Task: estimate the GGA-PBEsol result for NaKBr2 (space group Fm-3m) (remark: doubtful: two programs disagree under PBEsol).
Answer: static dielectric constant 17.9

Q: What does r²SCAN give for Na3AuC4N4 (space group R3c)?
A: The static dielectric constant is 6.0.